{"compound": "amorphous Al₂O₃/amorphous SiO₂ heterostructure", "system": "O atom (bonded to 2 Si at 1.60 to 1.64 Å with an angle of 123°; 2.7 Å from the defect's centre; 2.3 Å into the amorphous SiO2 from the interface) at interstitial H (charge -1; 4.5 Å into the amorphous SiO2 from the interface) in a stack", "method": "r²SCAN ΔSCF on HSE06 geometries", "remark": "atoms' shifts narrowly missed their lab check; one small model of the interface", "ΔE_B(O 1s) relative to the same atom in the defect-free system [eV]": -0.90}
{"compound": "HfO₂-on-silicon system with (001) substrate orientation", "system": "O atom (bonded to 3 Hf at 2.03 to 2.14 Å; 2.8 Å from the defect's centre; 7.2 Å into the amorphous HfO2 from the interface) at an O vacancy (charge 0; 6.6 Å into the amorphous HfO2 from the interface) in a stack", "method": "HSE06 ΔSCF", "remark": "atoms' shifts narrowly missed their lab check; one small model of the interface", "ΔE_B(O 1s) relative to the same atom in the defect-free system [eV]": -0.06}
{"compound": "amorphous In-Ga oxide (In:Ga = 1:2)", "system": "O atom (of a hydroxyl; neighbours Ga at 2.06 Å (which has 6 O), Ga at 2.08 Å (4 O), In at 2.23 Å (6 O); H at 1.034 Å; 1.03 Å from the defect) at interstitial H (charge -1; as a hydroxyl; nearest metals In at 2.5 Å, In at 2.5 Å, Ga at 2.5 Å, Ga at 2.6 Å and In at 2.6 Å)", "method": "LAK ΔSCF on r²SCAN geometries", "remark": "a learned potential made the glass; metals trap two of the electrons, and in HSE06 such forms are almost never as stable as charge +1; without the cell's charged background, about 0.2 eV higher per unit of positive charge", "ΔE_B(O 1s) with respect to the pristine-film O average [eV]": 0.35}
{"compound": "amorphous In-Ga mixed oxide with a molar In-to-Ga ratio of 3:1", "system": "O atom (of a hydroxyl; neighbours Ga at 1.85 Å (which has 4 O), In at 2.27 Å (6 O), In at 2.40 Å (6 O); H at 0.977 Å; 0.98 Å from the defect) at interstitial H (charge -1; as a hydroxyl; nearest metals Ga at 2.3 Å, In at 2.6 Å, In at 2.8 Å, Ga at 3.0 Å and In at 3.3 Å)", "method": "r²SCAN ΔSCF", "remark": "a learned potential made the glass; the structure isn't a minimum in HSE06; it may ionize in a larger cell; metals trap two of the electrons, and in HSE06 such forms are almost never as stable as charge +1; includes a lasting rearrangement of the glass; without the cell's charged background, about 0.2 eV higher per unit of positive charge", "ΔE_B(O 1s) with respect to the pristine-film O average [eV]": 1.91}
{"compound": "GeO₂-on-germanium system with (001) substrate orientation", "system": "O atom (bonded to 1 H at 0.98 Å and 2 Ge at 1.89 to 2.04 Å; bonded to the added H; 0.5 Å into the amorphous GeO2 from the interface) at interstitial H (charge +1; 0.1 Å into the amorphous GeO2 from the interface) in a stack", "method": "PBEsol ΔSCF on HSE06 geometries", "remark": "atoms' shifts narrowly missed their lab check; one small model of the interface", "ΔE_B(O 1s) relative to the same atom in the defect-free system [eV]": 2.17, "initial-state component of the O 1s CLS vs. the same atom in the defect-free cell [eV]": 1.91, "final-state relaxation contribution to the O 1s BE shift vs. the same atom with no defect [eV]": 0.26}
{"compound": "amorphous In-Ga mixed oxide with a molar In-to-Ga ratio of 2:1", "system": "O atom (neighbours Ga at 1.88 Å (which has 5 O), In at 2.06 Å (5 O), In at 2.29 Å (6 O), In at 2.39 Å (6 O); 2.56 Å from the defect) at interstitial H (charge -1; as H on metal; nearest metals In at 1.7 Å, Ga at 2.6 Å, In at 2.8 Å, In at 3.0 Å and In at 3.4 Å)", "method": "r²SCAN ΔSCF", "remark": "not checked against measurements; a learned potential made the glass; usually not the lowest form at this charge; includes a lasting rearrangement of the glass; without the cell's charged background, about 0.2 eV higher per unit of positive charge", "ΔE_B(O 1s) with respect to the pristine-film O average [eV]": -0.04}
{"compound": "monoclinic zirconia", "system": "point defect Li_{Zr}, charge -1, atom: O with 1 O at 1.49 Å, 1 Li at 2.08 Å and 1 Zr at 2.17 Å, 2.1 Å from the defect", "method": "r²SCAN ΔSCF", "remark": "such values missed their lab check", "ΔE_B(O 1s) relative to the same site in the perfect lattice [eV]": 1.68, "O 1s XPS chemical shift vs. the mean of all oxygen sites in the defect-free crystal [eV]": 1.45, "O 1s initial-state CLS vs. the equivalent site in defect-free bulk [eV]": 1.44, "final-state contribution to the O 1s core-level shift relative to the same site in the perfect crystal [eV]": 0.24}
{"compound": "HfO₂/SiO₂ on a (001)-oriented silicon substrate", "system": "O atom (bonded to 2 Si at 1.61 Å with an angle of 134°; 2.6 Å from the defect's centre; 1.3 Å into the amorphous SiO2 from the Si/SiO2 interface at the channel's upper face) at interstitial O (charge 0; 0.8 Å into the Si from the Si/SiO2 interface at the channel's upper face) in a stack", "method": "HSE06 ΔSCF", "remark": "atoms' shifts narrowly missed their lab check; one small model of the interface", "ΔE_B(O 1s) relative to the same atom in the defect-free system [eV]": 0.17}
{"compound": "amorphous Ga-Zn mixed oxide with a molar Ga-to-Zn ratio of 5:1", "system": "O atom (neighbours Ga at 1.83 Å (which has 4 O), Ga at 1.92 Å (5 O), Ga at 2.05 Å (5 O)), quenched sample no. 6, free of defects", "method": "HSE06 ΔSCF on r²SCAN geometries", "remark": "not checked against measurements; a learned potential made the glass", "ΔE_B(O 1s) with respect to the pristine-film O average [eV]": -0.11}
{"compound": "amorphous In-Ga-Zn oxide (In:Ga:Zn = 3:1:2)", "system": "O atom (of those within 4 Å) whose 1s level changes most at interstitial H (charge -1)", "method": "LAK ΔSCF on r²SCAN geometries", "remark": "not checked against measurements; a learned potential made the glass; without the cell's charged background, about 0.2 eV higher per unit of positive charge; some sites aren't minima in HSE06; some sites include a lasting rearrangement of the glass; most sites probably have a lower form", "avg. ΔBE(O 1s) (28 sites, vs. mean O BE of the defect-free film) [eV]": -0.23, "ΔBE(O 1s) relative to the O mean in the defect-free film (min of 28 sites) [eV]": -0.85, "O 1s core-level shift (CLS) from the mean O 1s BE of the defect-free film, maximum across 28 sites [eV]": 0.33}
{"compound": "amorphous Hf₀.₅Zr₀.₅O₂/amorphous SiO₂ heterostructure", "system": "O atom (bonded to 1 H at 0.97 Å and 3 Hf at 2.15 to 2.35 Å; bonded to the added H; 4.4 Å into the amorphous Hf0.5Zr0.5O2 from the interface) at interstitial H (charge +1; 4.6 Å into the amorphous Hf0.5Zr0.5O2 from the interface) in a stack", "method": "r²SCAN ΔSCF on HSE06 geometries", "remark": "atoms' shifts narrowly missed their lab check; one small model of the interface", "ΔE_B(O 1s) relative to the same atom in the defect-free system [eV]": 2.53}
{"compound": "amorphous In-Ga oxide (In:Ga = 1:5)", "system": "O atom (neighbours Ga at 1.92 Å (which has 5 O), In at 2.05 Å (6 O), In at 2.08 Å (6 O); H at 2.19 Å; 2.19 Å from the defect) at interstitial H (charge -1; as H on metal; nearest metals Ga at 1.5 Å, In at 2.3 Å, Ga at 2.3 Å, Ga at 3.5 Å and Ga at 3.5 Å)", "method": "HSE06 ΔSCF on r²SCAN geometries", "remark": "not checked against measurements; a learned potential made the glass; usually not the lowest form at this charge; includes a lasting rearrangement of the glass; without the cell's charged background, about 0.2 eV higher per unit of positive charge", "ΔE_B(O 1s) with respect to the pristine-film O average [eV]": -0.64}
{"compound": "orthorhombic Hf0.5Zr0.5O2 between TiN(111) electrodes with 5.6 more O per nm²", "system": "O atom (bonded to 3 Ti at 2.20 to 2.27 Å and 2 Zr at 2.30 to 2.37 Å; 3.0 Å from the defect's centre; 1.4 Å outside the electrode's outer plane that the polarization points away from) at N on O's site (1.3 Å outside the electrode's outer plane that the polarization points away from) in a stack", "method": "LAK ΔSCF on r²SCAN geometries", "remark": "atoms' shifts narrowly missed their lab check; one small model of the interface; the oxide has a head-to-head domain wall", "ΔE_B(O 1s) relative to the same atom in the defect-free system [eV]": -0.08}
{"compound": "Cu(110) (clean surface)", "system": "O atom (in OH; bonded to H, and to 2 Cu of the surface) of the adsorbed product of the step H2O → OH* + H* (H2O dissociates at a bond to H), adsorbate coverage of 0.93 per nm²", "method": "PBEsol ΔSCF on r²SCAN+rVV10 geometries", "remark": "not checked against measurements; the product may have lower forms", "work-function-corrected O 1s binding energy shift vs. O with 2 bonded H neighbours in H₂O vapour (Φ of the adsorbate-free surface added) [eV]": -4.77}
{"compound": "a-Al₂O₃ between two Mo(110) contacts (6.2 extra O/nm²)", "system": "O atom (bonded to 1 Al at 1.77 Å and 3 Mo at 2.08 to 2.22 Å; 3.2 Å from the defect's centre; 1.3 Å outside the electrode's outer plane) at C on O's site (0.9 Å outside the electrode's outer plane) in a stack", "method": "r²SCAN ΔSCF", "remark": "atoms' shifts narrowly missed their lab check; one small model of the interface; the stack has a lower, rebuilt form; includes a wider rearrangement of the stack; atoms move off their sites", "ΔE_B(O 1s) relative to the same atom in the defect-free system [eV]": -0.34}
{"compound": "amorphous Ga-Zn mixed oxide with a molar Ga-to-Zn ratio of 2:1", "system": "O atom (neighbours Ga at 1.81 Å (which has 4 O), Ga at 1.91 Å (5 O), Zn at 1.93 Å (4 O); 3.1 Å from the defect) at interstitial H (charge -1; as H on metal; nearest metals Ga at 1.6 Å, Zn at 1.8 Å, Zn at 3.0 Å, Ga at 3.4 Å and Ga at 3.4 Å)", "method": "LAK ΔSCF on r²SCAN geometries", "remark": "not checked against measurements; a learned potential made the glass; usually not the lowest form at this charge; without the cell's charged background, about 0.2 eV higher per unit of positive charge", "ΔE_B(O 1s) with respect to the pristine-film O average [eV]": -0.39}
{"compound": "amorphous In-Ga mixed oxide with a molar In-to-Ga ratio of 1:1", "system": "O atom (neighbours Ga at 1.84 Å (which has 4 O), Ga at 2.08 Å (5 O), Ga at 2.18 Å (5 O), In at 2.23 Å (6 O)), quenched sample no. 8, free of defects", "method": "r²SCAN ΔSCF", "remark": "not checked against measurements; a learned potential made the glass", "ΔE_B(O 1s) with respect to the pristine-film O average [eV]": -0.20}
{"compound": "hydroxylated α-Al2O3(0001), with 15.3 bridging OH per nm²", "system": "O atom (in C4H10AlO4; bonded to 2 O) of the adsorbed product of the step O-AlMe(OiPr)* + O3 → O-Al(OiPr)(OOOMe)* (earlier: AlMe2(OiPr) monomer binds at O-H and loses Me as CH4), coverage 0.73 per nm²", "method": "HSE06 ΔSCF on r²SCAN+rVV10 geometries", "remark": "not checked against measurements; the product may have lower forms; less sure, as electrons probably drifted into a level that the hole pulls down", "O 1s XPS binding-energy shift relative to O bonded to 2 O in O₃ gas [eV]": -8.68}
{"compound": "amorphous In-Ga-Zn oxide (In:Ga:Zn = 10:1:1)", "system": "O atom (of a hydroxyl; neighbours Ga at 1.86 Å (which has 5 O), In at 2.24 Å (6 O); H at 0.996 Å; 1.0 Å from the defect) at interstitial H (charge +1; as a hydroxyl; nearest metals Ga at 2.4 Å, In at 2.6 Å, In at 2.8 Å, In at 2.9 Å and Zn at 3.2 Å)", "method": "r²SCAN ΔSCF", "remark": "a learned potential made the glass; includes a lasting rearrangement of the glass; without the cell's charged background, about 0.2 eV higher per unit of positive charge", "ΔE_B(O 1s) with respect to the pristine-film O average [eV]": 1.48}
{"compound": "TiN(001)–monoclinic ZrO₂(010)–TiN(001) sandwich structure", "system": "O atom (bonded to 2 Zr at 1.92 to 2.07 Å and 1 Ti at 2.07 Å; 3.3 Å from the defect's centre; 2.0 Å into the monoclinic ZrO2(010) from the electrode's outer plane) at Cl on O's site (2.3 Å into the monoclinic ZrO2(010) from the electrode's outer plane) in a stack", "method": "r²SCAN ΔSCF", "remark": "atoms' shifts narrowly missed their lab check; one small model of the interface; the stack has a lower, rebuilt form; includes a wider rearrangement of the stack; the stack's own moments are left out", "ΔE_B(O 1s) relative to the same atom in the defect-free system [eV]": 0.65}
{"compound": "amorphous In-Ga-Zn oxide (In:Ga:Zn = 3:1:1)", "system": "O atom (of a hydroxyl; neighbours Ga at 1.93 Å (which has 4 O), Zn at 2.08 Å (5 O), In at 2.22 Å (6 O); H at 1.015 Å; 1.01 Å from the defect) at interstitial H (charge -1; as a hydroxyl; nearest metals Ga at 2.4 Å, Zn at 2.5 Å, In at 2.6 Å, In at 2.8 Å and In at 2.9 Å)", "method": "LAK ΔSCF on r²SCAN geometries", "remark": "a learned potential made the glass; it may ionize in a larger cell; metals trap two of the electrons, and in HSE06 such forms are almost never as stable as charge +1; includes a lasting rearrangement of the glass; without the cell's charged background, about 0.2 eV higher per unit of positive charge", "ΔE_B(O 1s) with respect to the pristine-film O average [eV]": 2.12}
{"compound": "beta-gallium oxide", "space_group": "C2/m", "system": "Zr_{Ga}–Be_{Ga} center, charge 0, on the Ga site with 4 O at 1.84 to 1.87 Å and the Ga site with 6 O at 1.94 to 2.08 Å, atom: O with 1 Be at 1.74 Å, 1 Ga at 1.97 Å and 1 Zr at 1.97 Å, 1.7 Å from the defect", "method": "r²SCAN ΔSCF", "remark": "such values missed their lab check", "ΔE_B(O 1s) relative to the same site in the perfect lattice [eV]": -0.29, "O 1s XPS chemical shift vs. the mean of all oxygen sites in the defect-free crystal [eV]": -0.51, "O 1s initial-state CLS vs. the equivalent site in defect-free bulk [eV]": -0.23, "final-state contribution to the O 1s core-level shift relative to the same site in the perfect crystal [eV]": -0.06}
{"compound": "amorphous In-Zn mixed oxide with a molar In-to-Zn ratio of 1:3", "system": "O atom (neighbours Zn at 2.06 Å (which has 4 O), Zn at 2.08 Å (4 O), In at 2.13 Å (4 O), In at 2.17 Å (5 O); 2.64 Å from the defect) at an O vacancy holding one H (charge +1; as H on metal; the missing O was bonded to 1 In and 3 Zn; nearest metals Zn at 1.7 Å, Zn at 2.2 Å, In at 2.2 Å, Zn at 2.5 Å and Zn at 3.2 Å)", "method": "LAK ΔSCF on r²SCAN geometries", "remark": "not checked against measurements; a learned potential made the glass; without the cell's charged background, about 0.2 eV higher per unit of positive charge", "ΔE_B(O 1s) with respect to the pristine-film O average [eV]": 0.55}
{"compound": "SiO2 on Si(110)", "system": "O atom (bonded to 2 Si at 1.61 to 1.62 Å with an angle of 126°; 2.0 Å from the defect's centre; 5.3 Å into the amorphous SiO2 from the interface) at a Si dangling bond (backed by three O) with added F (charge 0; 4.6 Å into the amorphous SiO2 from the interface) in a stack", "method": "HSE06 ΔSCF", "remark": "atoms' shifts narrowly missed their lab check; one small model of the interface", "ΔE_B(O 1s) relative to the same atom in the defect-free system [eV]": 0.31}
{"compound": "amorphous HfO2 on amorphous Al2O3", "system": "O atom (bonded to 1 H at 0.97 Å, 1 Al at 1.80 Å and 1 Hf at 2.15 Å; bonded to the added H; 0.5 Å into the amorphous HfO2 from the interface) at an O vacancy with added H (charge +3; 1.2 Å into the amorphous HfO2 from the interface) in a stack", "method": "HSE06 ΔSCF", "remark": "atoms' shifts narrowly missed their lab check; one small model of the interface; includes a wider rearrangement of the stack; atoms move off their sites; the passivant doesn't stay bonded at the defect", "ΔE_B(O 1s) relative to the same atom in the defect-free system [eV]": 1.94}
{"compound": "amorphous In-Ga-Zn oxide (In:Ga:Zn = 1:1:2)", "system": "O atom (of those within 4 Å) whose 1s level changes most at interstitial H (charge -1)", "method": "r²SCAN ΔSCF", "remark": "not checked against measurements; a learned potential made the glass; without the cell's charged background, about 0.2 eV higher per unit of positive charge; some sites include a lasting rearrangement of the glass; most sites probably have a lower form", "avg. ΔBE(O 1s) (33 sites, vs. mean O BE of the defect-free film) [eV]": -0.29, "ΔBE(O 1s) relative to the O mean in the defect-free film (min of 33 sites) [eV]": -1.04, "O 1s core-level shift (CLS) from the mean O 1s BE of the defect-free film, maximum across 33 sites [eV]": 0.45, "site-averaged oxygen 1s core-electron binding energy shift (ΔCEBE) for the 4 sites bonded to 2 indium and 1 gallium atoms, relative to the oxygen mean in the defect-free film [eV]": -0.53, "mean O 1s core-level binding-energy shift over the 3 sites bonded to 2 In, 1 Ga and 1 Zn (relative to the O mean in the defect-free film) [eV]": -0.36}
{"compound": "hydroxylated monoclinic HfO₂ (-111) facet with 2.3 terminal OH and 2.3 μ-OH groups per nm²", "system": "O atom (bonded to C, and to Hf of the surface; one of 3 alike) of intact adsorbed dicobalt hexacarbonyl tert-butylacetylene, adsorbate coverage of 0.76 per nm²", "method": "PBEsol ΔSCF on r²SCAN+rVV10 geometries", "remark": "not checked against measurements; less sure, as electrons probably drifted into a level that the hole pulls down", "core-level O 1s binding-energy shift (relative to O bonded to C in gaseous CCTBA) [eV]": -0.23}
{"compound": "buckled-dimer Si₀.₅Ge₀.₅(100)p(2×2) surface without adsorbates", "system": "O atom (bonded to 2 Si of the surface) of reacted N2O (split into N2 (with no bond to the surface) and O (on Si)), adsorbate coverage of 0.82 per nm²", "method": "HSE06 ΔSCF on r²SCAN+rVV10 geometries", "remark": "not checked against measurements; one random arrangement of the alloy; other products may be lower", "O 1s BE shift (reference: O attached to N in N₂O vapor) [eV]": -5.68}
{"compound": "hydroxylated α-cristobalite SiO₂(101) (single silanols, 4.9 OH/nm²)", "system": "O atom (in C4H10GaO3; bonded to O and Ga; accepting an H bond from O) of the adsorbed product of the step O-GaEt2* + O3 → O-GaEt(OOOEt)* (earlier: GaEt3 binds at O-H and loses Et as C2H6), adsorbate coverage of 0.61 per nm²", "method": "r²SCAN ΔSCF on r²SCAN+rVV10 geometries", "remark": "not checked against measurements; the product may have lower forms", "ΔBE(O 1s) vs. O bonded to O in O₃(g) [eV]": -4.09, "initial-state contribution to the O 1s core-level shift relative to O bonded to O in gas-phase O₃ [eV]": -2.00, "O 1s binding-energy shift due to final-state effects (relative to O bonded to O in O₃ gas) [eV]": -2.09}
{"compound": "amorphous Ga-Zn mixed oxide with a molar Ga-to-Zn ratio of 1:1", "system": "O atom (neighbours Ga at 1.80 Å (which has 4 O), Zn at 1.93 Å (4 O), Zn at 1.93 Å (4 O); 3.3 Å from the defect) at an O vacancy holding one H (charge -1; as H on metal; the missing O was bonded to 2 Ga and 1 Zn; nearest metals Ga at 1.9 Å, Zn at 2.1 Å, Ga at 2.6 Å, Zn at 3.0 Å and Zn at 3.1 Å)", "method": "LAK ΔSCF on r²SCAN geometries", "remark": "not checked against measurements; a learned potential made the glass; metals trap two of the electrons; without the cell's charged background, about 0.2 eV higher per unit of positive charge", "ΔE_B(O 1s) with respect to the pristine-film O average [eV]": -0.31}
{"compound": "hydroxylated hexagonal La₂O₃(0001) surface at a coverage of 10.0 OH nm⁻²", "system": "surface O atom (bonded to 2 La, and to Ta of the adsorbate; 0.2 Å above the adsorbate-free surface's top heavy atom) beside the adsorbed product of the step O-H* + TaCl5 → O-TaCl4* + HCl, adsorbate coverage of 0.83 per nm²", "method": "PBEsol ΔSCF on r²SCAN+rVV10 geometries", "remark": "its lab check passed, but had no case like this; one of several forms of this termination; the surface is metastable, as it has a lower form; the substrate's O line converged slowly; the product may have lower forms; a little less sure, as it converged slowly", "ΔE_B(O 1s) relative to the substrate line [eV]": 3.40}
{"compound": "amorphous In-Zn mixed oxide with a molar In-to-Zn ratio of 5:1", "system": "O atom (neighbours Zn at 2.00 Å (which has 5 O), Zn at 2.02 Å (4 O), Zn at 2.16 Å (5 O), In at 2.18 Å (5 O); 2.75 Å from the defect) at an O vacancy (charge 0; the missing O was bonded to 3 In; nearest metals In at 1.8 Å, In at 1.9 Å, In at 2.2 Å, Zn at 3.4 Å and Zn at 3.5 Å)", "method": "r²SCAN ΔSCF", "remark": "not checked against measurements; a learned potential made the glass; it may ionize in a larger cell; includes a lasting rearrangement of the glass", "ΔE_B(O 1s) with respect to the pristine-film O average [eV]": -0.16}